OH-terminated α-cristobalite SiO₂(101) (4.9 single silanols/nm²), etch step (*O)SiF3 + H2O(g) → *OH + SiF3(OH)(g) (H2O breaking the last Si-O back bond; once the site has reacted with 2 HF), 1.63 nm² cell / rev-vdW-DF2//r²SCAN+rVV10 (remark: not checked against measurements) / adsorption energy before reaction (negative if bound): -0.64 eV / reaction energy (from the separated reactants to the separated products): 0.12 eV / reaction energy (from the separated reactants to the adsorbed products, before desorption): -0.32 eV / desorption energy of the gaseous product: 0.43 eV
a-InGaZnO₄ cooled at a rate of 3 × 10¹² K/s, O atom (of a hydroxyl; neighbours Ga at 1.87 Å (which has 4 O), Zn at 2.00 Å (4 O); H at 0.989 Å; 0.99 Å from the defect) at interstitial H (charge +1; as a hydroxyl; nearest metals Ga at 2.3 Å, Zn at 2.4 Å, Zn at 2.5 Å, Ga at 2.6 Å and Zn at 3.2 Å) / LAK ΔSCF on r²SCAN geometries (remark: a learned potential made the glass; without the cell's charged background, about 0.2 eV higher per unit of positive charge) / core-level O 1s binding-energy shift (relative to its element's mean in the defect-free film): 1.64 eV
cubic Ir in Fm-3m, free-standing 1.09 nm thick (110) film, 8 atomic layers, 300 K, current along [001] / PBEsol on rescaled r²SCAN geometries (remark: not checked against measurements; a lower magnetic state may have been missed; functionals differ widely on its moments) / ballistic conductance per width (Fermi level shifted by -0.2 eV): 16.9 G₀/nm / ballistic conductance per width (Fermi level shifted by -0.1 eV): 18.0 G₀/nm / ballistic conductance per width (Fermi level shifted by +0.1 eV): 17.9 G₀/nm / ballistic conductance per width (Fermi level shifted by +0.2 eV): 19.1 G₀/nm
monoclinic ZrHfO₄ in Pc, Hᵢ–F_O, polar orthorhombic phase, Hf and Zr in alternate (001) planes, charge -1, spin 1/2, on the O site with 1 Hf and 2 Zr at a mean 2.11 Å, about C1 symmetry, nucleus: O with 2 Zr at 2.06 to 2.17 Å and 1 Hf at 2.11 Å, 3.71 Å from the atom with the most spin / DFT-HSE06 (remark: this charge is never the stable one) / isotropic ¹⁷O hyperfine coupling a: -2.98 MHz / axial ¹⁷O hyperfine coupling b (A∥ = a + 2b): -3.16 MHz / quadrupole coupling eQVzz/h of ¹⁷O: 1.57 MHz / field-gradient asymmetry η: 0.85 / net spin on the atom (in its Voronoi cell): 0.039 electrons / net p spin on the atom (in its PAW sphere): 0.011 electrons
cubic PbLi₃ in Fm-3m, r2SCAN structure / DFT-r2SCAN / ballistic conductance per area (across the (001) plane): 0.578 ×10¹⁵ S/m² / ballistic conductance per area (across the (110) plane): 0.586 ×10¹⁵ S/m² / ballistic conductance per area (across the (111) plane): 0.592 ×10¹⁵ S/m²
SiH₃I(ads) on TiSi₂(111) (C54 phase, Si termination) with a precoverage of 15.4 Si/nm², 1.36 nm² cell / r²SCAN+rVV10//rev-vdW-DF2 (remark: the same calculation in rev-vdW-DF2 missed its lab check on clean surfaces; the layer is metastable) / adsorption energy (negative if bound): -0.48 eV
Cu(111) (clean surface), surface Cu atom (bonded to 9 Cu, and to In of the adsorbate; level with the adsorbate-free surface's top heavy atom; one of 3 alike) beside reacted InMe3 (split into CH3In (on Cu) and 2 × CH3 (on Cu)), coverage 1.14 per nm² / r²SCAN ΔSCF on r²SCAN+rVV10 geometries (remark: its lab check passed, but had no case like this; other products may be lower) / core-level Cu 2p3/2 binding energy (from the Fermi level, calibrated to one measured line): 932.89 eV / core-level Cu 2p3/2 binding-energy shift (relative to the substrate's own line): 0.09 eV / initial-state part of the Cu 2p3/2 shift (relative to the substrate's own line): 0.09 eV / final-state (screening) part of the Cu 2p3/2 shift (relative to the substrate's own line): 0.00 eV
In_4 cluster on the bare TiN(111) surface with Ti as the outermost layer, lowest heaped or upright form / DFT-PBEsol (remark: the slab's magnetism may be an artefact) / shortest In-In distance within the cluster: 2.78 Å / shortest distance to a surface Ti atom: 2.64 Å / net Bader charge on the cluster: -1.31 e / net Hirshfeld spin moment on the cluster: 0.0 μB / adhesion energy against the free cluster frozen in this shape (positive if bound): 8.42 eV